Relaxed structures from a DFT study of a neutral Sb atom on As's site in clean GaAs(001)-c(4×4)β, strained by −3.0% in its plane

They can include metastable forms and reference structures, such as a clean host or a free molecule. Learned potentials proposed many of the starting structures, and made any amorphous part.

A slab (As61Ga48H12Sb), relaxed in r2SCAN+rVV10 with the first 28 atoms held:
122
Lattice="10.9565 0 0 0 10.9565 0 0 0 32.5" pbc="T T F"
H 3.302 0.563 6
H 8.78 0.563 6
H 4.915 2.176 6
H 10.394 2.176 6
H 0.563 3.302 6
H 6.041 3.302 6
H 3.302 6.041 6
H 8.78 6.041 6
H 4.915 7.654 6
H 10.394 7.654 6
H 0.563 8.78 6
H 6.041 8.78 6
As 4.109 1.37 7.02
As 9.587 1.37 7.02
As 1.37 4.109 7.02
As 6.848 4.109 7.02
As 4.109 6.848 7.02
As 9.587 6.848 7.02
As 1.37 9.587 7.02
As 6.848 9.587 7.02
Ga 0 0 8.461
Ga 5.478 0 8.461
Ga 2.739 2.739 8.461
Ga 8.217 2.739 8.461
Ga 0 5.478 8.461
Ga 5.478 5.478 8.461
Ga 2.739 8.217 8.461
Ga 8.217 8.217 8.461
As 1.383 1.33 9.908
As 6.862 1.33 9.912
As 4.069 4.122 9.914
As 9.548 4.122 9.907
As 1.383 6.808 9.912
As 6.862 6.808 9.907
As 4.069 9.601 9.908
As 9.548 9.601 9.914
Ga 5.439 2.697 11.327
Ga 10.916 2.699 11.318
Ga 5.438 8.177 11.316
Ga 10.918 8.177 11.327
Ga 2.661 5.402 11.402
Ga 8.141 5.402 11.391
Ga 2.663 10.88 11.393
Ga 8.14 10.882 11.402
As 4.061 1.319 12.787
As 9.544 1.329 12.786
As 1.293 4.035 12.831
As 6.781 4.04 12.829
As 4.066 6.807 12.784
As 9.538 6.798 12.784
As 1.303 9.518 12.831
As 6.772 9.512 12.828
Ga 2.688 2.67 14.254
Ga 8.18 2.686 14.259
Ga 5.418 5.436 14.251
Ga 10.881 5.425 14.259
Ga 8.167 8.149 14.252
Ga 2.704 8.161 14.259
Ga 5.407 10.899 14.259
Ga 10.898 10.916 14.255
As 1.319 1.311 15.715
As 6.797 1.309 15.684
As 4.05 4.058 15.687
As 9.527 4.058 15.734
As 1.317 6.789 15.684
As 6.796 6.788 15.712
As 4.051 9.534 15.734
As 9.527 9.534 15.687
Ga 5.423 2.678 17.12
Ga 2.671 5.416 17.131
Ga 10.911 8.169 17.123
Ga 8.162 10.904 17.132
Ga 10.911 2.681 17.177
Ga 8.147 5.428 17.186
Ga 5.435 8.153 17.175
Ga 2.675 10.904 17.186
As 4.058 1.346 18.604
As 9.532 1.286 18.602
As 6.769 4.022 18.602
As 1.343 4.055 18.612
As 4.026 6.772 18.594
As 9.557 6.814 18.594
As 1.282 9.528 18.61
As 6.811 9.553 18.602
Ga 8.16 2.661 20.037
Ga 5.341 5.344 20.036
Ga 10.915 5.428 20.036
Ga 2.665 8.157 20.037
Ga 8.237 8.233 20.04
Ga 5.425 10.918 20.036
Ga 2.699 2.695 20.097
Ga 10.891 10.894 20.096
As 6.787 6.785 21.301
As 9.602 3.981 21.443
As 3.98 9.602 21.443
As 1.318 1.317 21.502
As 6.797 1.306 21.523
As 1.307 6.796 21.524
As 4.033 4.033 21.647
As 9.553 9.554 21.633
Ga 8.158 5.414 22.677
Ga 5.417 8.158 22.676
Ga 10.932 2.657 23.014
Ga 2.656 10.93 23.015
Ga 8.268 0.136 23.057
Ga 5.33 2.479 23.051
Ga 2.479 5.328 23.052
Ga 0.137 8.268 23.057
As 6.891 4.082 24.236
As 9.447 6.732 24.225
As 4.084 6.891 24.233
As 6.732 9.447 24.226
As 3.914 1.305 24.629
As 9.711 1.295 24.626
As 1.305 3.914 24.631
As 1.295 9.71 24.628
As 7.818 7.817 25.735
As 8.584 3.167 25.755
As 10.381 5.038 25.755
As 3.168 8.581 25.754
As 5.037 10.381 25.755
Sb 5.865 5.865 25.896

A slab (As61Ga48H12Sb), relaxed in r2SCAN+rVV10 with the first 28 atoms held:
122
Lattice="10.9565 0 0 0 10.9565 0 0 0 32.5" pbc="T T F"
H 3.302 0.563 6
H 8.78 0.563 6
H 4.915 2.176 6
H 10.394 2.176 6
H 0.563 3.302 6
H 6.041 3.302 6
H 3.302 6.041 6
H 8.78 6.041 6
H 4.915 7.654 6
H 10.394 7.654 6
H 0.563 8.78 6
H 6.041 8.78 6
As 4.109 1.37 7.02
As 9.587 1.37 7.02
As 1.37 4.109 7.02
As 6.848 4.109 7.02
As 4.109 6.848 7.02
As 9.587 6.848 7.02
As 1.37 9.587 7.02
As 6.848 9.587 7.02
Ga 0 0 8.461
Ga 5.478 0 8.461
Ga 2.739 2.739 8.461
Ga 8.217 2.739 8.461
Ga 0 5.478 8.461
Ga 5.478 5.478 8.461
Ga 2.739 8.217 8.461
Ga 8.217 8.217 8.461
As 1.384 1.33 9.908
As 6.862 1.33 9.912
As 4.069 4.122 9.913
As 9.548 4.122 9.908
As 1.383 6.808 9.912
As 6.862 6.808 9.907
As 4.069 9.602 9.908
As 9.548 9.601 9.913
Ga 5.438 2.697 11.327
Ga 10.916 2.699 11.318
Ga 5.438 8.177 11.315
Ga 10.918 8.177 11.327
Ga 2.661 5.402 11.401
Ga 8.14 5.402 11.391
Ga 2.662 10.88 11.394
Ga 8.141 10.881 11.402
As 4.061 1.319 12.787
As 9.545 1.329 12.786
As 1.293 4.035 12.831
As 6.78 4.041 12.829
As 4.068 6.807 12.783
As 9.538 6.798 12.784
As 1.303 9.518 12.832
As 6.772 9.511 12.828
Ga 2.688 2.67 14.255
Ga 8.179 2.685 14.257
Ga 5.419 5.439 14.253
Ga 10.882 5.426 14.258
Ga 8.167 8.149 14.253
Ga 2.706 8.161 14.257
Ga 5.407 10.899 14.258
Ga 10.898 10.916 14.256
As 1.319 1.311 15.717
As 6.798 1.31 15.682
As 4.05 4.059 15.687
As 9.527 4.058 15.729
As 1.319 6.789 15.682
As 6.796 6.79 15.716
As 4.052 9.534 15.732
As 9.527 9.534 15.688
Ga 5.423 2.679 17.118
Ga 2.671 5.415 17.133
Ga 10.913 8.168 17.12
Ga 8.162 10.905 17.133
Ga 10.907 2.683 17.174
Ga 8.151 5.426 17.185
Ga 5.434 8.157 17.178
Ga 2.677 10.902 17.185
As 4.059 1.346 18.6
As 9.531 1.287 18.603
As 6.773 4.019 18.6
As 1.337 4.054 18.611
As 4.025 6.774 18.595
As 9.565 6.808 18.591
As 1.282 9.53 18.608
As 6.81 9.559 18.605
Ga 8.158 2.657 20.042
Ga 5.347 5.345 20.028
Ga 10.919 5.426 20.047
Ga 2.659 8.157 20.037
Ga 8.244 8.231 20.026
Ga 5.428 10.931 20.042
Ga 2.688 2.686 20.089
Ga 10.895 10.899 20.095
As 6.8 6.784 21.29
As 9.6 3.975 21.449
As 3.974 9.612 21.434
As 1.315 1.318 21.514
As 6.795 1.317 21.546
As 1.312 6.796 21.537
As 4.025 4.029 21.621
As 9.556 9.55 21.62
Ga 5.424 8.171 22.641
Ga 8.157 5.407 22.679
Ga 10.93 2.665 23.031
Ga 2.503 5.323 23.05
Ga 2.654 10.922 23.024
Ga 8.276 0.121 23.053
Ga 5.302 2.498 23.055
Ga 0.131 8.274 23.06
As 6.802 4.168 24.24
As 9.433 6.739 24.224
As 4.145 6.873 24.209
As 6.73 9.437 24.214
As 9.757 1.223 24.612
As 3.909 1.3 24.636
As 1.317 3.928 24.629
As 1.324 9.672 24.646
As 5.854 5.909 25.697
As 7.699 7.714 25.694
As 3.217 8.54 25.75
As 5.05 10.375 25.748
As 10.49 5.159 25.788
Sb 8.561 3.163 25.943

A slab (As61Ga48H12Sb), relaxed in r2SCAN+rVV10 with the first 28 atoms held:
122
Lattice="10.9565 0 0 0 10.9565 0 0 0 32.5" pbc="T T F"
H 3.302 0.563 6
H 8.78 0.563 6
H 4.915 2.176 6
H 10.394 2.176 6
H 0.563 3.302 6
H 6.041 3.302 6
H 3.302 6.041 6
H 8.78 6.041 6
H 4.915 7.654 6
H 10.394 7.654 6
H 0.563 8.78 6
H 6.041 8.78 6
As 4.109 1.37 7.02
As 9.587 1.37 7.02
As 1.37 4.109 7.02
As 6.848 4.109 7.02
As 4.109 6.848 7.02
As 9.587 6.848 7.02
As 1.37 9.587 7.02
As 6.848 9.587 7.02
Ga 0 0 8.461
Ga 5.478 0 8.461
Ga 2.739 2.739 8.461
Ga 8.217 2.739 8.461
Ga 0 5.478 8.461
Ga 5.478 5.478 8.461
Ga 2.739 8.217 8.461
Ga 8.217 8.217 8.461
As 1.383 1.33 9.908
As 6.862 1.33 9.912
As 4.069 4.122 9.914
As 9.548 4.122 9.907
As 1.384 6.808 9.912
As 6.862 6.809 9.907
As 4.069 9.601 9.907
As 9.548 9.601 9.914
Ga 5.437 2.696 11.326
Ga 10.916 2.699 11.318
Ga 5.438 8.177 11.316
Ga 10.918 8.176 11.326
Ga 2.661 5.402 11.402
Ga 8.141 5.402 11.391
Ga 2.662 10.88 11.393
Ga 8.14 10.882 11.402
As 4.06 1.319 12.787
As 9.545 1.33 12.787
As 1.293 4.035 12.832
As 6.781 4.041 12.826
As 4.068 6.807 12.784
As 9.538 6.799 12.784
As 1.303 9.518 12.831
As 6.772 9.512 12.829
Ga 2.688 2.669 14.255
Ga 8.179 2.688 14.257
Ga 5.421 5.436 14.251
Ga 10.882 5.426 14.259
Ga 8.168 8.15 14.253
Ga 2.705 8.161 14.258
Ga 5.406 10.899 14.259
Ga 10.898 10.916 14.255
As 1.318 1.31 15.716
As 6.796 1.312 15.681
As 4.053 4.057 15.685
As 9.526 4.061 15.732
As 1.319 6.79 15.684
As 6.799 6.787 15.713
As 4.051 9.534 15.734
As 9.528 9.536 15.688
Ga 5.424 2.679 17.12
Ga 2.674 5.414 17.127
Ga 10.913 8.17 17.123
Ga 8.16 10.907 17.129
Ga 10.904 2.679 17.173
Ga 8.154 5.432 17.189
Ga 5.433 8.15 17.173
Ga 2.675 10.903 17.187
As 4.059 1.345 18.602
As 9.524 1.289 18.605
As 6.773 4.024 18.6
As 1.34 4.052 18.601
As 4.027 6.768 18.595
As 9.566 6.816 18.6
As 1.281 9.531 18.613
As 6.81 9.553 18.594
Ga 8.157 2.668 20.045
Ga 5.35 5.345 20.036
Ga 10.932 5.426 20.039
Ga 2.663 8.153 20.034
Ga 8.241 8.244 20.035
Ga 5.427 10.914 20.031
Ga 2.687 2.69 20.087
Ga 10.884 10.898 20.097
As 6.797 6.795 21.295
As 9.612 3.985 21.443
As 3.978 9.599 21.436
As 1.311 1.317 21.506
As 6.792 1.302 21.529
As 1.322 6.792 21.537
As 4.024 4.026 21.628
As 9.55 9.563 21.64
Ga 8.182 5.435 22.666
Ga 5.429 8.173 22.666
Ga 5.233 2.403 23.021
Ga 10.94 2.672 23.025
Ga 2.621 10.89 23.008
Ga 8.278 0.16 23.075
Ga 2.516 5.331 23.065
Ga 0.126 8.26 23.055
As 9.443 6.747 24.234
As 4.155 6.883 24.248
As 6.725 9.47 24.226
Sb 6.829 4.089 24.387
As 3.848 1.266 24.627
As 9.745 1.295 24.646
As 1.329 3.927 24.633
As 1.291 9.666 24.636
As 7.741 7.783 25.716
As 10.451 5.096 25.776
As 5.842 6.064 25.849
As 3.176 8.547 25.753
As 5.016 10.376 25.755
As 8.745 3.166 25.924

A slab (As61Ga48H12Sb), relaxed in r2SCAN+rVV10 with the first 28 atoms held:
122
Lattice="10.9565 0 0 0 10.9565 0 0 0 32.5" pbc="T T F"
H 3.302 0.563 6
H 8.78 0.563 6
H 4.915 2.176 6
H 10.394 2.176 6
H 0.563 3.302 6
H 6.041 3.302 6
H 3.302 6.041 6
H 8.78 6.041 6
H 4.915 7.654 6
H 10.394 7.654 6
H 0.563 8.78 6
H 6.041 8.78 6
As 4.109 1.37 7.02
As 9.587 1.37 7.02
As 1.37 4.109 7.02
As 6.848 4.109 7.02
As 4.109 6.848 7.02
As 9.587 6.848 7.02
As 1.37 9.587 7.02
As 6.848 9.587 7.02
Ga 0 0 8.461
Ga 5.478 0 8.461
Ga 2.739 2.739 8.461
Ga 8.217 2.739 8.461
Ga 0 5.478 8.461
Ga 5.478 5.478 8.461
Ga 2.739 8.217 8.461
Ga 8.217 8.217 8.461
As 1.383 1.33 9.908
As 6.862 1.33 9.912
As 4.069 4.122 9.913
As 9.548 4.122 9.907
As 1.384 6.808 9.912
As 6.862 6.809 9.906
As 4.069 9.602 9.908
As 9.548 9.601 9.914
Ga 5.439 2.698 11.326
Ga 10.916 2.699 11.318
Ga 5.438 8.177 11.316
Ga 10.918 8.177 11.326
Ga 2.661 5.402 11.402
Ga 8.141 5.402 11.391
Ga 2.662 10.88 11.394
Ga 8.14 10.881 11.402
As 4.061 1.32 12.786
As 9.544 1.33 12.786
As 1.293 4.035 12.831
As 6.782 4.042 12.828
As 4.068 6.807 12.783
As 9.538 6.798 12.783
As 1.303 9.517 12.832
As 6.772 9.511 12.829
Ga 2.689 2.671 14.255
Ga 8.18 2.687 14.258
Ga 5.42 5.438 14.252
Ga 10.881 5.425 14.258
Ga 8.168 8.149 14.252
Ga 2.706 8.16 14.258
Ga 5.406 10.901 14.257
Ga 10.898 10.916 14.254
As 1.319 1.31 15.714
As 6.795 1.312 15.681
As 4.052 4.06 15.686
As 9.528 4.059 15.733
As 1.319 6.788 15.683
As 6.798 6.79 15.715
As 4.051 9.535 15.732
As 9.527 9.535 15.687
Ga 5.42 2.678 17.12
Ga 2.675 5.416 17.132
Ga 10.914 8.169 17.12
Ga 8.159 10.906 17.129
Ga 10.91 2.679 17.174
Ga 8.15 5.428 17.186
Ga 5.437 8.16 17.175
Ga 2.673 10.901 17.186
As 4.057 1.34 18.602
As 9.53 1.283 18.599
As 1.351 4.043 18.607
As 6.769 4.022 18.599
As 4.024 6.784 18.592
As 9.563 6.815 18.591
As 1.28 9.529 18.614
As 6.808 9.564 18.605
Ga 8.156 2.654 20.034
Ga 5.342 5.353 20.023
Ga 10.931 5.425 20.024
Ga 2.668 8.168 20.045
Ga 8.244 8.243 20.029
Ga 5.421 10.926 20.049
Ga 2.693 2.674 20.101
Ga 10.884 10.892 20.1
As 6.79 6.8 21.281
As 9.609 3.979 21.419
As 1.309 1.3 21.519
As 6.793 1.314 21.541
As 1.318 6.788 21.522
As 3.973 9.619 21.464
As 4.035 4.028 21.619
As 9.55 9.552 21.645
Ga 8.186 5.436 22.634
Ga 5.423 8.168 22.665
Ga 10.914 2.659 23.008
Ga 2.498 5.311 23.039
Ga 8.259 0.134 23.073
Ga 5.348 2.533 23.062
Ga 0.135 8.246 23.053
Ga 2.624 10.91 23.057
As 6.893 4.168 24.201
As 9.45 6.718 24.218
As 4.165 6.818 24.209
As 6.731 9.416 24.254
As 9.675 1.329 24.636
As 1.299 3.913 24.612
As 1.319 9.607 24.654
Sb 3.876 1.378 24.883
As 8.545 3.216 25.749
As 5.901 5.861 25.687
As 7.727 7.681 25.694
As 10.384 5.041 25.751
As 3.182 8.433 25.769
As 5.084 10.172 25.898

A slab (As61Ga48H12Sb), relaxed in r2SCAN+rVV10 with the first 28 atoms held:
122
Lattice="10.9565 0 0 0 10.9565 0 0 0 32.5" pbc="T T F"
H 3.302 0.563 6
H 8.78 0.563 6
H 4.915 2.176 6
H 10.394 2.176 6
H 0.563 3.302 6
H 6.041 3.302 6
H 3.302 6.041 6
H 8.78 6.041 6
H 4.915 7.654 6
H 10.394 7.654 6
H 0.563 8.78 6
H 6.041 8.78 6
As 4.109 1.37 7.02
As 9.587 1.37 7.02
As 1.37 4.109 7.02
As 6.848 4.109 7.02
As 4.109 6.848 7.02
As 9.587 6.848 7.02
As 1.37 9.587 7.02
As 6.848 9.587 7.02
Ga 0 0 8.461
Ga 5.478 0 8.461
Ga 2.739 2.739 8.461
Ga 8.217 2.739 8.461
Ga 0 5.478 8.461
Ga 5.478 5.478 8.461
Ga 2.739 8.217 8.461
Ga 8.217 8.217 8.461
As 1.383 1.33 9.907
As 6.861 1.33 9.913
As 4.069 4.122 9.915
As 9.548 4.122 9.907
As 1.383 6.808 9.913
As 6.862 6.809 9.903
As 4.069 9.601 9.907
As 9.548 9.601 9.915
Ga 5.438 2.697 11.329
Ga 10.917 2.698 11.317
Ga 5.44 8.175 11.312
Ga 10.919 8.178 11.329
Ga 2.66 5.401 11.404
Ga 8.139 5.404 11.387
Ga 2.662 10.881 11.392
Ga 8.141 10.882 11.404
As 4.059 1.318 12.788
As 9.547 1.331 12.788
As 1.291 4.033 12.833
As 6.781 4.046 12.827
As 4.072 6.807 12.781
As 9.534 6.799 12.782
As 1.306 9.52 12.833
As 6.773 9.507 12.826
Ga 2.687 2.668 14.258
Ga 8.183 2.696 14.254
Ga 5.419 5.437 14.256
Ga 10.873 5.423 14.254
Ga 8.168 8.149 14.256
Ga 2.715 8.164 14.254
Ga 5.404 10.89 14.254
Ga 10.9 10.918 14.258
As 1.319 1.311 15.726
As 6.797 1.311 15.661
As 4.05 4.057 15.689
As 9.525 4.061 15.743
As 1.319 6.789 15.661
As 6.797 6.789 15.72
As 4.054 9.532 15.743
As 9.529 9.536 15.689
Ga 5.422 2.66 17.107
Ga 2.654 5.415 17.118
Ga 10.931 8.169 17.108
Ga 8.162 10.924 17.118
Ga 10.908 2.683 17.188
Ga 8.145 5.433 17.2
Ga 5.44 8.151 17.19
Ga 2.676 10.901 17.198
As 4.057 1.347 18.613
As 9.531 1.284 18.614
As 6.765 3.995 18.591
As 1.345 4.053 18.621
As 3.999 6.768 18.584
As 9.589 6.819 18.583
As 1.28 9.527 18.621
As 6.816 9.585 18.592
Ga 5.259 5.261 19.986
Ga 8.326 8.322 19.986
Ga 2.682 2.678 20.116
Ga 8.156 2.655 20.054
Ga 10.927 5.431 20.055
Ga 2.658 8.152 20.054
Ga 5.428 10.929 20.054
Ga 10.902 10.905 20.117
Sb 6.793 6.791 21.312
As 9.638 3.946 21.448
As 3.946 9.638 21.448
As 1.314 1.313 21.54
As 6.793 1.313 21.557
As 1.315 6.791 21.558
As 4.004 4.004 21.671
As 9.58 9.58 21.671
Ga 8.246 5.334 22.761
Ga 5.338 8.249 22.759
Ga 8.26 0.141 23.095
Ga 5.324 2.486 23.093
Ga 10.935 2.65 23.053
Ga 2.487 5.322 23.095
Ga 0.142 8.26 23.094
Ga 2.649 10.933 23.054
As 6.872 4.116 24.298
As 9.466 6.711 24.295
As 4.119 6.872 24.294
As 6.712 9.467 24.297
As 3.905 1.308 24.671
As 9.679 1.32 24.672
As 1.308 3.906 24.673
As 1.32 9.676 24.673
As 5.886 5.887 25.731
As 7.7 7.699 25.732
As 8.564 3.189 25.838
As 10.397 5.025 25.839
As 3.189 8.559 25.837
As 5.022 10.395 25.838

A slab (As61Ga48H12Sb), relaxed in r2SCAN+rVV10 with the first 28 atoms held:
122
Lattice="10.9565 0 0 0 10.9565 0 0 0 32.5" pbc="T T F"
H 3.302 0.563 6
H 8.78 0.563 6
H 4.915 2.176 6
H 10.394 2.176 6
H 0.563 3.302 6
H 6.041 3.302 6
H 3.302 6.041 6
H 8.78 6.041 6
H 4.915 7.654 6
H 10.394 7.654 6
H 0.563 8.78 6
H 6.041 8.78 6
As 4.109 1.37 7.02
As 9.587 1.37 7.02
As 1.37 4.109 7.02
As 6.848 4.109 7.02
As 4.109 6.848 7.02
As 9.587 6.848 7.02
As 1.37 9.587 7.02
As 6.848 9.587 7.02
Ga 0 0 8.461
Ga 5.478 0 8.461
Ga 2.739 2.739 8.461
Ga 8.217 2.739 8.461
Ga 0 5.478 8.461
Ga 5.478 5.478 8.461
Ga 2.739 8.217 8.461
Ga 8.217 8.217 8.461
As 1.383 1.33 9.909
As 6.861 1.33 9.912
As 4.069 4.122 9.911
As 9.548 4.122 9.908
As 1.383 6.808 9.912
As 6.862 6.809 9.907
As 4.069 9.601 9.908
As 9.548 9.601 9.913
Ga 5.437 2.699 11.324
Ga 10.916 2.699 11.32
Ga 5.439 8.178 11.317
Ga 10.917 8.178 11.326
Ga 2.663 5.401 11.399
Ga 8.141 5.403 11.392
Ga 2.662 10.88 11.395
Ga 8.141 10.881 11.401
As 4.06 1.323 12.785
As 9.544 1.328 12.787
As 1.297 4.034 12.83
As 6.778 4.042 12.827
As 4.069 6.804 12.782
As 9.539 6.8 12.785
As 1.302 9.518 12.832
As 6.774 9.512 12.829
Ga 2.687 2.669 14.258
Ga 8.174 2.685 14.254
Ga 5.421 5.439 14.256
Ga 10.888 5.428 14.254
Ga 2.704 8.155 14.254
Ga 8.169 8.151 14.256
Ga 5.41 10.906 14.254
Ga 10.897 10.916 14.258
As 1.316 1.309 15.721
As 6.798 1.311 15.688
As 4.051 4.059 15.69
As 9.528 4.059 15.716
As 1.319 6.79 15.688
As 6.799 6.791 15.719
As 4.052 9.536 15.716
As 9.528 9.536 15.695
Ga 5.42 2.679 17.125
Ga 2.673 5.413 17.136
Ga 10.914 8.17 17.131
Ga 8.164 10.908 17.141
Ga 10.893 2.682 17.168
Ga 8.167 5.429 17.177
Ga 5.435 8.174 17.167
Ga 2.675 10.887 17.178
As 4.056 1.323 18.592
As 9.534 1.284 18.617
As 6.796 4.018 18.587
As 1.32 4.053 18.6
As 4.022 6.8 18.579
As 9.564 6.815 18.604
As 1.281 9.53 18.624
As 6.812 9.561 18.612
Ga 2.63 2.626 20.047
Ga 5.408 5.412 19.97
Ga 8.255 8.251 20.047
Ga 8.16 2.657 20.056
Ga 10.921 5.429 20.055
Ga 2.66 8.157 20.056
Ga 5.425 10.924 20.054
Ga 10.888 10.891 20.123
As 6.815 6.814 21.307
As 9.606 3.978 21.455
As 3.976 9.607 21.455
As 1.3 1.299 21.551
As 6.813 1.29 21.556
As 1.291 6.812 21.556
Sb 4.034 4.035 21.693
As 9.556 9.556 21.66
Ga 8.162 5.412 22.678
Ga 5.414 8.164 22.677
Ga 8.278 0.125 23.087
Ga 10.919 2.674 23.056
Ga 0.126 8.279 23.086
Ga 2.672 10.918 23.057
Ga 5.402 2.404 23.183
Ga 2.403 5.402 23.184
As 6.878 4.136 24.271
As 9.427 6.725 24.251
As 4.138 6.878 24.269
As 6.725 9.427 24.252
As 3.936 1.255 24.708
As 9.669 1.333 24.67
As 1.254 3.936 24.709
As 1.332 9.668 24.672
As 5.871 5.872 25.727
As 7.695 7.694 25.719
As 8.541 3.209 25.817
As 10.335 5.061 25.824
As 3.21 8.539 25.817
As 5.059 10.335 25.824

A slab (As61Ga48H12Sb), relaxed in r2SCAN+rVV10 with the first 28 atoms held:
122
Lattice="10.9565 0 0 0 10.9565 0 0 0 32.5" pbc="T T F"
H 3.302 0.563 6
H 8.78 0.563 6
H 4.915 2.176 6
H 10.394 2.176 6
H 0.563 3.302 6
H 6.041 3.302 6
H 3.302 6.041 6
H 8.78 6.041 6
H 4.915 7.654 6
H 10.394 7.654 6
H 0.563 8.78 6
H 6.041 8.78 6
As 4.109 1.37 7.02
As 9.587 1.37 7.02
As 1.37 4.109 7.02
As 6.848 4.109 7.02
As 4.109 6.848 7.02
As 9.587 6.848 7.02
As 1.37 9.587 7.02
As 6.848 9.587 7.02
Ga 0 0 8.461
Ga 5.478 0 8.461
Ga 2.739 2.739 8.461
Ga 8.217 2.739 8.461
Ga 0 5.478 8.461
Ga 5.478 5.478 8.461
Ga 2.739 8.217 8.461
Ga 8.217 8.217 8.461
As 1.383 1.331 9.909
As 6.862 1.33 9.913
As 4.069 4.122 9.915
As 9.548 4.122 9.904
As 1.384 6.808 9.912
As 6.862 6.809 9.907
As 4.069 9.601 9.906
As 9.548 9.601 9.915
Ga 5.438 2.697 11.328
Ga 10.915 2.701 11.317
Ga 5.437 8.178 11.315
Ga 10.919 8.177 11.328
Ga 2.662 5.403 11.404
Ga 8.143 5.4 11.387
Ga 2.663 10.879 11.392
Ga 8.14 10.881 11.404
As 4.061 1.317 12.787
As 9.543 1.334 12.786
As 1.289 4.036 12.831
As 6.786 4.041 12.826
As 4.068 6.81 12.785
As 9.539 6.794 12.781
As 1.306 9.519 12.832
As 6.77 9.511 12.83
Ga 5.427 5.44 14.247
Ga 8.165 8.141 14.247
Ga 2.682 2.667 14.25
Ga 8.178 2.687 14.263
Ga 10.882 5.428 14.263
Ga 2.706 8.163 14.262
Ga 5.406 10.899 14.263
Ga 10.902 10.923 14.25
As 1.318 1.312 15.723
As 6.794 1.311 15.688
As 4.054 4.057 15.667
As 9.527 4.06 15.738
As 1.319 6.793 15.688
As 6.799 6.788 15.721
As 4.05 9.536 15.742
As 9.53 9.533 15.667
Ga 5.405 2.68 17.116
Ga 2.688 5.412 17.115
Ga 10.911 8.186 17.115
Ga 8.166 10.89 17.116
Ga 10.907 2.684 17.185
Ga 8.152 5.427 17.197
Ga 5.436 8.156 17.184
Ga 2.673 10.905 17.198
As 9.531 1.261 18.59
As 4.051 1.351 18.618
As 6.749 4.021 18.595
As 1.367 4.054 18.599
As 4.023 6.77 18.596
As 9.563 6.836 18.587
As 1.278 9.533 18.625
As 6.814 9.562 18.605
Ga 8.095 2.591 19.993
Ga 5.334 5.344 20.045
Ga 0.033 5.494 19.993
Ga 2.669 8.16 20.045
Ga 8.244 8.247 20.045
Ga 5.421 10.919 20.045
Ga 2.686 2.691 20.122
Ga 10.89 10.902 20.122
As 6.769 6.816 21.291
As 3.987 9.598 21.438
Sb 9.643 3.942 21.506
As 1.333 1.295 21.551
As 6.772 1.292 21.558
As 1.336 6.813 21.559
As 4.022 4.035 21.658
As 9.55 9.562 21.658
Ga 8.087 5.496 22.741
Ga 5.413 8.174 22.678
Ga 2.686 10.897 23.025
Ga 8.269 0.143 23.093
Ga 5.315 2.501 23.08
Ga 2.484 5.315 23.093
Ga 0.128 8.27 23.08
Ga 0.069 2.561 23.207
As 6.817 4.178 24.284
As 9.406 6.768 24.282
As 4.142 6.867 24.25
As 6.719 9.443 24.252
As 3.905 1.299 24.644
As 1.329 9.68 24.646
As 9.635 1.284 24.755
As 1.345 3.95 24.757
As 8.521 3.235 25.796
As 10.349 5.064 25.795
As 5.847 5.915 25.766
As 7.67 7.737 25.765
As 3.2 8.549 25.78
As 5.035 10.385 25.78
